the elementary step CH₃OH* + F* → CH₃O* + HF* on Ir(211) was studied in r2SCAN+rVV10//rev-vdW-DF2 (remark: not checked against measurements), where its reaction energy (each species adsorbed separately) equals 0.17 eV.
Within HSE06 (relaxed in HSE06), F on O's site in amorphous Ga-Zn oxide (Ga:Zn = 1:2) (at an O site originally bonded to Ga at 1.85 Å, Zn at 1.97 Å, Zn at 2.02 Å, Zn at 2.12 Å, Fermi level at the conduction band minimum, against ½F2 and ½O2) (remark: a learned potential made the glass; not checked against measurements; one site in one model) is found to have a formation energy (charge +1) of -0.63 eV and a formation energy (charge -1) of -0.29 eV.
an adlayer of iPr-dad on Ni-terminated δ-Ni2Si(100) (axes b < a < c) (1.57 nm² cell, iPr-dad: 1,4-diisopropyl-1,4-diazabutadiene) was studied in rev-vdW-DF2, where its work function (0.6 per nm²) equals 4.02 eV, its mean Bader charge per adsorbate (0.6 per nm²) equals -1.18 e, its work function (1.3 per nm²) equals 3.44 eV, its mean Bader charge per adsorbate (1.3 per nm²) equals -1.23 e, its work function (2.5 per nm²) equals 3.42 eV and its mean Bader charge per adsorbate (2.5 per nm²) equals -0.58 e.
Within r2SCAN+rVV10, the reaction GaH(g) + NH2* → NH(GaH2)* (insertion in a surface bond) at a surface In atom on H-terminated InN(0001) apart from the reaction site (H on three top atoms in four, a neighbouring In bears H, 1.30 nm² cell) (remark: not checked against measurements; the surface rearranged as it relaxed) is found to have an adsorption energy before reaction (negative if bound) of -3.02 eV and a reaction energy (from the separated reactants to the product) of -1.86 eV.
Within PBEsol ΔSCF on HSE06 geometries, a Si atom (bonded to 4 O at 1.58 to 1.70 Å; 3.2 Å into the amorphous HfSiO4 from the interface) in a stack of (001)Si/HfSiO₄ structure (remark: atoms' shifts narrowly missed their lab check; one small model of the interface; the frozen core made Si's shifts 12% too large in test molecules; includes this model's interface dipole) is found to have a core-level Si 2p binding-energy shift (relative to the mean line inside the Si) of 3.28 eV, an initial-state part of the Si 2p shift (relative to the mean line inside the Si) of 1.49 eV and a final-state (screening) part of the Si 2p shift (relative to the mean line inside the Si) of 1.79 eV.
the reaction Ni(acac)2(g) + 2 SiH3CH3(g) → NiSi2(s) + 2 CH3C(O)CHCCH2(g) + 2 HCHO(g) + 5 H2(g) (acac: acetylacetonate) was studied in rev-vdW-DF2 (remark: this method missed its lab check, putting depositions too far uphill), where its electronic reaction energy equals 6.15 eV, its reaction free energy with each gas at 1 bar (200 °C) equals 1.29 eV, its reaction free energy with each gas at 1 bar (300 °C) equals 0.45 eV and its reaction free energy with each gas at 1 bar (400 °C) equals -0.39 eV.
β-Ga₂O₃:Ta (C2/m) with [Ta] = 1.6×10²¹ cm⁻³ (4.17% of the Ga sites) (periodic array of neutral dopants, site beside 6 O, at the undoped r2SCAN lattice, no spin-orbit coupling) was studied in HSE06 on r2SCAN geometries (remark: not checked against measurements), where its shift of the valence band edge on doping (aligned at the host's cores) equals -0.076 eV, its spectral weight kept by the valence band edge equals 94 %, its share of the valence band edge on Ta equals 0.0 %, its spin splitting of the valence band edge (minority minus majority) equals 0.000 eV, its shift of the conduction band edge on doping (aligned at the host's cores) equals -0.099 eV and its spectral weight kept by the conduction band edge equals 90 %.
Within r2SCAN-D4/SMD//B3LYP-D4 with no outer waters and a literature proton hydration energy, the aqueous equilibrium C8H6O4 ⇌ C8H5O4⁻ + H⁺ (ligand, in any protonation state: phthalate) (remark: the same calculation in ωB97M-V/SMD missed its lab check; the method's mean absolute error on like measurements is 3.4 log units) is found to have a pKa at 25 °C of 4.9.